With rev-vdW-DF2, we obtain for Ru(CH3)Cp(CO)2 adsorbed on Ru(0001) precovered with 10.1 H per nm² (cell cross-section 1.59 nm^2) (remark: this method missed its lab check on clean surfaces; it may split as it lands; the search may have missed a lower arrangement of the layer) a weakening of adsorption relative to the clean surface (positive if weaker) of 0.32 eV.
With G0W0@ωB97X-D3(BJ)//ωB97X-D3(BJ), we obtain for gaseous BOCl (name: chlorooxoboron) a negative of the energy of occupied level 1 relative to vacuum, counted from the highest, degenerate levels grouped of 12.9 eV, a negative of the energy of occupied level 2 relative to vacuum, counted from the highest, degenerate levels grouped of 14.8 eV, a negative of the energy of occupied level 3 relative to vacuum, counted from the highest, degenerate levels grouped of 15.2 eV and a negative of the energy of occupied level 4 relative to vacuum, counted from the highest, degenerate levels grouped of 17.6 eV.
Calculations on the reaction Al* + 3 F* + Htfac(g) → Al vacancy + AlF2(tfac)(g) + HF(g) (tfac = trifluoroacetylacetonate) at a top Al atom (originally bonded to 5 F) on α-AlF3(01-12) at its fivefold site (1.92 nm² cell) with r2SCAN+rVV10 (remark: this method missed its lab check on which materials etch) yield an overall reaction energy per atom removed of 4.66 eV.
With DD-PBE0 on HSE06 geometries, we obtain for a Rh-for-Si substitution (RhSi) in beta-silicon nitride (charge -2, spin 3/2, about Cs symmetry, nucleus: Rh with 4 N at 2.00 to 2.07 Å, part of the defect and with the most spin) (remark: transition-metal guests' couplings missed their lab check; the orbital term is left out, and may be large) an isotropic hyperfine constant a_iso of rhodium-103 of 40.7 MHz and an anisotropic ¹⁰³Rh hyperfine constant b (A∥ = a + 2b) of -4.32 MHz.
Calculations on an extra Ti atom in amorphous Ta50C25N25 (relaxed from the largest voids, mean over sites) with RPBE on r2SCAN geometries (remark: the same calculation in r2SCAN missed its lab check; a learned potential made the glass; a lower path may be missing; the glass settled further at some sites; an estimate, as the glass settled further at some sites; single hops understate the barrier to diffusion) yield a saddle-point energy of the lowest-barrier hop relative to bulk Ti of 0.89 eV.
Calculations on the elementary step (CH3)2NNH2(ads) → CH3N(CH2)NH2(ads) + H(ads) on Mo(110) at a toluene precoverage of 1.1 nm⁻² (cell cross-section 1.75 nm^2) with RPBE//rev-vdW-DF2 (remark: any barrier to entering the layer is left out) yield a transition-state energy referenced to the vapor-phase reactant of 0.27 eV.
Calculations on the gas-phase dissociative ionization e⁻ + TeMe(NEt2) → TeMe + NEt2⁺ (rearranged) + 2 e⁻ with r2SCAN-D4//ωB97X-D3(BJ) (remark: not checked against measurements) yield a 0 K thermochemical threshold energy of 6.69 eV.
With RPBE//rev-vdW-DF2, we obtain for conversion of one W(CH3)6(g) with 3 CH3CH(CH3)OH(g) to W(s), releasing 3 CH3C(CH3)O(g) and 6 CH4(g) (remark: this method missed its lab check, putting depositions too far uphill) a ΔEel for the reaction of -6.04 eV, a free energy of reaction, ΔGr, at 200 °C and a partial pressure of 1 bar for each gas of -9.71 eV, a free energy of reaction, ΔGr, at 300 °C and a partial pressure of 1 bar for each gas of -10.40 eV and a free energy of reaction, ΔGr, at 400 °C and a partial pressure of 1 bar for each gas of -11.09 eV.
Calculations on the etch reaction LaF3(s) + 2 Htfac(g) → LaF(tfac)2(g) + 2 HF(g) (tfac = trifluoroacetylacetonate) of bulk LaF3 crystal in P-3c1 with ωB97M-V//r2SCAN+rVV10 (remark: only r2SCAN+rVV10 has a lab check's verdict) yield an overall reaction energy per atom removed of 3.78 eV.
With r2SCAN on r2SCAN+rVV10 geometries, we obtain for an N atom (in C5H14NOSn; bonded to 2 C and Sn, and to Zn of the surface) of the adsorbed product of the step O-Sn(iPr)(NMe2)2* + H2O → O-Sn(iPr)(NMe2)(OH)* + HNMe2 (earlier: Sn(iPr)(NMe2)3 binds at O-H and loses NMe2 as HNMe2) on hydroxylated w-ZnO(0001) with a bridging OH coverage of 5.6 nm⁻² (coverage = 0.92/nm2) (remark: the slab has an unscreened polarization field; the product may have lower forms) a Bader atomic charge q(N) in the electronic ground state of -1.21 e, a Bader charge of N with the core hole (hole charge included) of -1.19 e and an adsorbate's uptake of Bader electrons in response to core ionisation (overstates the charge transfer) of 0.28.
With transition-state theory on r2SCAN+rVV10, we obtain for one N2 molecule in amorphous Na2Si2O5 (at one cell's bottleneck, in a ring of 3 Na, 3 Si and 6 O atoms, centred 1.04 Å from the nearest atom of the undisturbed glass, closest contact N to Na 2.43 Å) (remark: not checked against measurements; a learned potential made the glass; bonds of the glass change; a lower path may be missing; uncertain by an order of magnitude or more; a real film may be far more permeable) a decimal logarithm of the permeability P (mol m⁻¹ s⁻¹ Pa⁻¹) of that simulation cell in the dilute-gas limit at 25 °C of -39.8, a decimal logarithm of the permeability P (mol m⁻¹ s⁻¹ Pa⁻¹) of that simulation cell in the dilute-gas limit at 200 °C of -30.8 and a decimal logarithm of the permeability P (mol m⁻¹ s⁻¹ Pa⁻¹) of that simulation cell in the dilute-gas limit at 400 °C of -26.1.
Calculations on the formation of [TeF3(OH)] and H2O from [TeF2(OH)2] and HF in aqueous solution with r2SCAN-D4/SMD//B3LYP-D4 with no outer waters (remark: not checked against measurements, and ωB97M-V/SMD's mean absolute error on binding constants is 9.3 log units) yield a base-10 logarithm of the equilibrium constant at 25 °C of 1.4.